Calculated properties

crystal & case & functional & remark & result \\
\hline
gas-phase ligand exchange Co(tmeda)Cl2 + SiH2I2 → Co(tmeda)ClI + SiH2ClI & tmeda: tetramethylethylenediamine & transition-state theory with Eckart tunneling on PW6B95-D3(BJ)//ωB97X-D3(BJ) & not checked against measurements & log10(k∞/cm³ molecule⁻¹ s⁻¹) at 100 °C -21.4; log10(k∞/cm³ molecule⁻¹ s⁻¹) at 200 °C -20.3; log10(k∞/cm³ molecule⁻¹ s⁻¹) at 300 °C -19.6; log10(k∞/cm³ molecule⁻¹ s⁻¹) at 400 °C -19.1 \\
one lead atom on an unsupported 1T-phase PtSe₂ monolayer with one selenium vacancy on the upper side & adsorbed state for incidence from below & r²SCAN+rVV10 & this method missed its lab check & signed height from the midplane of the layer, positive above -2.78 Å \\
amorphous In-Ga-Zn-O (In:Ga:Zn = 1:1:2) & Zn atom (bonded to 4 O; 3.36 Å from the defect) at an O vacancy holding two H (charge 0; as two H on metals; the missing O was bonded to 2 In and 2 Zn; nearest metals Zn at 1.8 Å, In at 2.2 Å, In at 2.4 Å, Zn at 2.6 Å and Ga at 3.3 Å) & LAK on r²SCAN geometries & such values missed their lab check; a learned potential made the glass & ⁶⁷Zn NMR quadrupolar coupling parameter C_Q -11.8 MHz \\
reaction 5 Ti(CH3)Cl3(g) + 54 SiH2I2(g) → Ti5Si3(s) + 36 SiHI3(g) + 15 SiH3Cl(g) + 11 H2(g) + 5 CH4(g) & - & RPBE//rev-vdW-DF2 & this method missed its lab check, putting depositions too far uphill & reaction energy from total electronic energies -0.98 eV; free energy change of the reaction at 200 °C, 1 bar of each gas -2.48 eV; free energy change of the reaction at 300 °C, 1 bar of each gas -2.82 eV; free energy change of the reaction at 400 °C, 1 bar of each gas -3.23 eV \\
the reactant complex of the gas-phase ligand exchange TaH3Cl2 + BH3 → TaH4Cl + BH2Cl & singlet & ωB97M-V//ωB97X-D3(BJ) & not checked against measurements & enthalpy change from the free reactants at 298 K -190.4 kJ/mol \\
a single Ti adatom on Rh(111) under 3% of biaxial compression & - & transition-state theory on RPBE with PBEsol's prefactor & not checked against measurements & hopping rate per path in the easiest direction at 25 °C 2.1e+08 s⁻¹; hopping rate per path in the easiest direction at 100 °C 1.4e+09 s⁻¹; hopping rate per path in the easiest direction at 250 °C 1.3e+10 s⁻¹; hopping rate per path in the easiest direction at 400 °C 4.2e+10 s⁻¹ \\
abstraction reaction Al(C₂H₅)₃ + CF₃ → Al(C₂H₄)(C₂H₅)₂ + CHF₃ in the gas phase & - & PW6B95-D3(BJ)//ωB97X-D3(BJ) & the same calculation in ωB97M-V missed its lab check on activation energies & activation enthalpy ΔH‡ at 298 K for the doublet pathway from isolated reactants 5.7 kJ/mol \\
gallium(III) phosphide & Bi on the Ga site & HSE06 & - & d_min(Bi–P), q = +2 2.56 Å; Bi displacement from the ideal lattice site, charge state +2 0.06 Å; d_min(Bi–P), q = +1 2.60 Å; Bi displacement from the ideal lattice site, charge state +1 0.01 Å; d_min(Bi–P), q = 0 2.64 Å; Bi displacement from the ideal lattice site, charge state 0 0.30 Å \\